First-principles data

- GdY3O4F4 (Cm): BEEF-vdW (remark: doubtful: it includes the strain energy of another functional's geometry) ΔE_mix vs. R-3m GdOF and R-3m YOF 1.569 meV atom⁻¹